{"compound": "substrate-free ZrO2 film with a thickness of 5 cation layers, cut parallel to the (111) plane of the polar Pca21 crystal", "system": "polar along c, each face carrying 1 HF per 46 Å² surface cell", "method": "LDA on r2SCAN+rVV10 geometries", "remark": "not checked against measurements; it may have no barrier to the lower form; sensitive to the arrangement of H; only metastable", "E_vac(P+ face) − E_vac(P− face) [eV]": -1.18}
{"compound": "substrate-free HfO2 film with a thickness of 2 cation layers, cut parallel to the (001) plane of the polar Pca21 crystal", "system": "polar along c, each face carrying 2 H2O per 26 Å² surface cell", "method": "PBEsol on r2SCAN+rVV10 geometries", "remark": "not checked against measurements; it may have no barrier to the lower form; sensitive to the arrangement of H; only metastable", "E_vac(P+ face) − E_vac(P− face) [eV]": -0.32}
{"compound": "6-cation-layer free-standing (0001) slab of hexagonal wurtzite ZnO (P63mc)", "system": "2×2 lateral supercell (A = 36 Å²), F⁻ anions added on the positive polar face and H⁺ cations on the negative one, 1 per face", "method": "r2SCAN+rVV10", "remark": "not checked against measurements; unsure, as the film's gap is nearly or fully closed in r2SCAN+rVV10; sensitive to the arrangement of H", "E_vac(P+ face) − E_vac(P− face) [eV]": -2.43}